Formula & Symmetry & Case & Theory & Remark & Result \\
\hline
second transition state in the aqueous cleavage of the Ti-N bond of TiF₃-NH₂ (a cluster model of the oxidised surface of a nitride of Ti) by HCl & - & 3 further explicit waters, etchant at 1 mol/L, its parts already together, a path on which the metal first binds the new group; at this point: Ti-N breaks & ωB97M-V/SMD//B3LYP-D4 & - & Wiberg bond index of the Ti–N bond to the leaving group 0.07; intrinsic atomic orbital partial charge on the central titanium atom 1.52 e; leaving-nitrogen IAO charge -0.85 e \\
bare θ-TaN(0001), ending in Ta & - & surface Ta atom (bonded to 3 N, and to N and Si of the adsorbate; 0.1 Å above the adsorbate-free surface's top heavy atom) beside reacted SiMe2(NMe2)2 (split into C4H12NSi (on Ta) and C2H6N (on Ta)), adsorption density 1.12 nm⁻² & r2SCAN on r2SCAN+rVV10 geometries & the surface is metastable, as it has a lower form; other products may be lower & Bader effective charge of tantalum in the ground state 1.08 e; QTAIM charge of Ta in the presence of the core hole, including the hole's charge 0.43 e \\
diamond cubic silicon & Fd3̄m & substitutional selenium adjacent to substitutional indium (SeSi–InSi), spin magnetic moments of 0 and 1 μB in charge states +1 and 0, respectively & HISS & such values missed their lab check & vertical optical emission energy, conduction band to defect, charge +1 before capture 0.15 eV; E_opt (vertical), electron photoionization to the conduction band from charge 0 0.25 eV; vertical emission energy for radiative hole capture at charge state 0 1.17 eV; vertical photoionization energy for hole emission from charge state +1 1.27 eV \\
TiSi₂ (titanium disilicide) & Cmcm & argon interstitial migration, via kick-out of Si by Ar, along [010], the slowest diffusion direction & RPBE + harmonic transition-state theory on rescaled r2SCAN geometries and vibrations & not checked against measurements; the lowest interstitial has a host atom off its site, which may take a high barrier to reach; the small cell strains the interstitial, raising its energy; the small cell strains the saddle, raising its energy; the barrier within one plane is at rougher settings; one saddle of the network is mostly a move of host atoms, with an assumed prefactor; one hop wasn't confirmed by a DFT saddle, so a barrier may be higher; a lower path may have been missed; most of the impurity would be trapped at vacancies, so a measured diffusivity would be lower; reaching this path from the most stable site may cost more & log₁₀ D (D in m²/s) at 100 °C -32.0; log₁₀ D (D in m²/s) at 400 °C -20.8; log₁₀ D (D in m²/s) at 800 °C -15.7; apparent activation energy of the diffusion coefficient at 400 °C 1.85 eV; log₁₀[D₀/(m² s⁻¹)] at 400 °C -7.0 \\
non-crystalline Ta₂O₅ carrying 4.7 OH per nm² of surface & - & surface O atom (bonded to H and Ta, and to Ti of the adsorbate; donating an H bond to O; 1.2 Å below the adsorbate-free surface's top heavy atom) beside the adsorbed product of the step O-H* + TiCl4 → O-TiCl3* + HCl, adsorption density 0.79 nm⁻² & PBEsol ΔSCF on r2SCAN+rVV10 geometries & its lab check passed, but had no case like this; one small patch, and a learned potential made the glass; the surface is metastable, as it has a lower form; the product may have lower forms & O 1s binding energy (referenced to the vacuum level of the adsorbate-free surface, calibrated to one measured line) 536.10 eV; EB(O 1s) − EB(substrate O 1s) 0.76 eV \\
reaction Al(C₂H₅)₃I* → Al(C₂H₅)₂I* + C₂H₅* on Al-terminated D0₂₃-ZrAl₃(110) & - & - & optB88-vdW//rev-vdW-DF2 & the same calculation in rev-vdW-DF2 missed its lab check; an earlier saddle may be higher; a reactant or product has no intact minimum & ETS − EIS, with the adsorbed reactant as initial state 0.41 eV \\
a 4-atom Sb cluster on hydroxylated α-Al2O3(0001), with 15.3 bridging OH per nm² & - & unreacted with the surface & rev-vdW-DF2 & the same calculation in r2SCAN+rVV10 missed its lab check; the flat form isn't level & energy of the non-flat (heaped or upright) geometry referenced to the flat-lying geometry -1.71 eV \\
interstitial oxygen near the interface of SiO₂ on (001) Si under a biaxial tension of 1.5% & - & in a-SiO₂, 5.1 Å from interface 2, nearest neighbours 1 O + 1 Si (q = 0) and 2 Si (q = -2) & HSE06 & one site in one model; the defect moves or rebonds away from this site; not converged with the cell's size; its depth differs with its charge; this method missed its lab check & (-1/-2) charge transition level above the Si VBM 0.81 eV; thermodynamic transition level (-1/-2), energy below the conduction band minimum of Si 0.06 eV; ε(-1/-2) − E_VBM, a-SiO₂ 4.76 eV; depth of the (-1/-2) defect level below the conduction band edge of amorphous SiO₂ 2.72 eV \\
SiH₃N(CH₃)₂* → SiH₂N(CH₃)₂* + H* step on CsCl-type RuSi(110) with Ru/Si termination and a N(CH₃)₂ precoverage of 4.1 nm⁻² & - & lateral cell area: 0.97 nm² & rev-vdW-DF2 & the surface itself rearranges; the layer rearranges into a higher form than its reference, and a lower one may exist; an earlier saddle may be higher & Si-H separation at the saddle point for the dissociating bond 2.61 Å; magnitude of the TS imaginary frequency with the slab atoms held fixed 372 cm-1; net Bader charge of the adsorbate at the transition state -0.02 e; ZPE correction to Ea,fwd -0.02 eV \\
slab model of the orthorhombic Pbcn HfO₂ (010) surface (free-standing, 6 cation layers) & - & Miller indices referred to a 4.9 × 5.7 × 5.2 Å cell, 1 H₂O adsorbed per 25 Å² surface cell on each side & r2SCAN+rVV10 & not checked against measurements; it may have no barrier to the lower form; only metastable & average bond length of 2-fold coordinated surface O 2.03 Å; mean QTAIM charge of surface O with 2 nearest-neighbour cations -1.31 e; average bond length of 3-fold coordinated surface O 2.08 Å; mean QTAIM charge of surface O with 3 nearest-neighbour cations -1.32 e; avg. M–H₂O bond length (surface H₂O, bound to 1 cation) 2.25 Å; net Bader charge averaged over surface H₂O units each bonded to 1 metal ion 0.01 e \\
amorphous indium gallium zinc oxide with an atomic ratio of In:Ga:Zn = 2:3:1 & - & O atom (bonded to 2 In, 1 Ga and 1 Zn; to 2 In and 1 Zn without the defect; 3.85 Å from the defect) at an O vacancy with one H 4.2 Å away (charge -1; as H on metal; the missing O was bonded to 2 In and 2 Ga; the metals nearest to the vacant site are In at 1.6 Å, Zn at 1.8 Å, Ga at 1.9 Å, Ga at 3.1 Å and Ga at 3.6 Å) & LAK on r2SCAN geometries & such values missed their lab check; a learned potential made the glass; it may ionize in a larger cell; metals trap two of the electrons, and in HSE06 such forms are almost never as stable as charge +1 & ¹⁷O quadrupolar coupling constant C_Q -1.37 MHz \\
single-layer WSe₂ & - & one impact of a neutral 50 eV Ar atom, 0 K slab, normal-incidence trajectory whose line lies 1.12 Å from Se at the top and 1.16 Å from W 1.7 Å under the top & r2SCAN molecular dynamics & one trajectory, not a mean & maximum depth d_max of Ar below the topmost host atom (negative above it) 1.16 Å; minimum projectile–Se separation during the impact 1.56 Å; minimum projectile–W separation during the impact 1.90 Å; highest recoil energy among the slab's selenium atoms 10.79 eV; highest recoil energy among the slab's tungsten atoms 5.56 eV \\
amorphous Ga-Zn oxide (Ga:Zn = 1:5) & - & Ga atom (neighbours O at 1.82, 1.87 and 1.89 Å; H at 1.61 Å; nearest metal Ga at 2.75 Å; 1.61 Å from the defect) at an O vacancy holding one H (charge +1; as H on metal; the missing O was bonded to 1 Ga and 3 Zn; nearest metals Ga at 1.8 Å, Zn at 2.1 Å, Zn at 2.6 Å, Zn at 2.8 Å and Ga at 3.2 Å) & LAK ΔSCF on r2SCAN geometries & not checked against measurements; a learned potential made the glass; without the cell's charged background, about 0.2 eV higher per unit of positive charge & Ga 2p core-level shift (CLS) from the mean Ga binding energy in the pristine film 0.66 eV \\
aqueous cleavage of the Si-Si bond of Si(OH)-Si at a corner of a ten-atom cage cut from silicon and capped with H, as on a (111) face (a cluster model of silicon) by HF with H3O⁺ & - & 3 extra explicit H2O, [preassociated etchant] = 1 M, associative mechanism & LC-ωPBE-D3(BJ)/SMD//B3LYP-D4 & this method missed its lab check; a lower path may exist & Gibbs free energy barrier at 25 °C (largest rise from the reactants or any preceding minimum) 131.6 kJ mol⁻¹; log10(k_Eyring/s⁻¹) per bond at 25 °C with 1 mol/L pre-associated etchant -10.3 \\
wurtzite Al₀.₆₇Sc₀.₃₃N(0001) capacitor with short-circuited Mo(110) electrodes & - & 8 cation planes thick, ordered alloy with zigzag chains of the rarer cation, bcc Mo strained to fit the film, abrupt single-domain model, with Al in place of all the outermost cations at its top interface, polarized toward the top interface & HSE06 band edges on the r2SCAN+rVV10 line-up & this method missed its lab check & n-type SBH (polarization away from the interface) 1.27 eV; n-type Schottky barrier with polarisation pointing towards the interface 1.70 eV; hole injection barrier at the electrode from which the polarization points away 2.92 eV; hole injection barrier at the electrode to which the polarization points 2.49 eV \\
clean (100) surface of germanium with p(2×2) ordering of buckled dimers & - & C atom (in C5O5W; bonded to O and W; one of 5 alike) of reacted W(CO)6 (split into C5O5W (on Ge) and CO (on Ge)), adsorption density 0.78 nm⁻² & PBEsol ΔSCF on r2SCAN+rVV10 geometries & its lab check passed, but had no case like this; other products may be lower; less sure, as electrons probably drifted into a level that the hole pulls down & C 1s binding energy (referenced to the vacuum level of the adsorbate-free surface, calibrated to one measured line) 291.01 eV \\